Computed values

formula & space group & system & functional & result \\
\hline
Ge2HfN8Si3 & C2/m & Ge_Si× (4-fold site), 56 atoms/cell & DFT (r2SCAN) & calculated widest gap in the density of states around EF 1.792 eV; calculated E_LUMO − E_HOMO 1.792 eV \\
Al4CuIrNi2 & Pmm2 & Au_Ni (site 2 of 4), 12.5% Au substitution & DFT (r2SCAN) & cell length a 2.951 Å; lattice constant b 5.848 Å; lattice parameter c 11.80 Å; average distance from the dopant site to its 8 nearest neighbors 2.598 Å; relative change in mean atomic volume 2.115 % \\